crystal	system	theory	remark	result
amorphous In-Ga-Zn-O (In:Ga:Zn = 1:2:1)	O atom (bonded to 2 Ga and 1 Zn; 3.48 Å from the defect) at an O vacancy with one H 3.3 Å away (charge -1; as H on metal; the missing O was bonded to 2 Ga and 1 Zn; the metals nearest to the vacant site are In at 1.5 Å, Ga at 1.8 Å, Zn at 2.1 Å, In at 3.2 Å and Ga at 3.3 Å)	HSE06 on r2SCAN geometries	such values missed their lab check; a learned potential made the glass; metals trap two of the electrons, and in HSE06 such forms are almost never as stable as charge +1	oxygen-17 quadrupolar coupling C_Q 5.56 MHz
amorphous In-Zn oxide (In:Zn = 2:1)	O atom (bonded to 4 In; 2.60 Å from the defect) at an O vacancy (charge 0; the missing O was bonded to 3 In; nearest metals In at 1.6 Å, In at 2.0 Å, In at 2.4 Å, Zn at 3.1 Å and In at 3.5 Å)	LAK on r2SCAN geometries	such values missed their lab check; a learned potential made the glass	oxygen-17 quadrupolar coupling C_Q -1.53 MHz
amorphous In-Ga oxide (In:Ga = 1:5)	O atom (bonded to 1 In and 2 Ga; 3.06 Å from the defect) at an O vacancy (charge 0; the missing O was bonded to 1 In and 2 Ga; nearest metals Ga at 1.5 Å, Ga at 1.7 Å, In at 2.2 Å, Ga at 3.5 Å and Ga at 3.6 Å)	HSE06 on r2SCAN geometries	such values missed their lab check; a learned potential made the glass	oxygen-17 quadrupolar coupling C_Q 5.63 MHz
amorphous In-Ga-Zn-O (In:Ga:Zn = 1:1:4)	O atom (bonded to 2 In and 2 Zn; 3.36 Å from the defect) at an O vacancy (charge +2; the missing O was bonded to 1 In and 2 Zn; nearest metals Zn at 1.9 Å, Zn at 2.2 Å, Zn at 2.6 Å, In at 3.0 Å and In at 3.4 Å)	DFT (r2SCAN)	such values missed their lab check; a learned potential made the glass	oxygen-17 quadrupolar coupling C_Q -2.37 MHz; electric-field-gradient (EFG) asymmetry η 0.79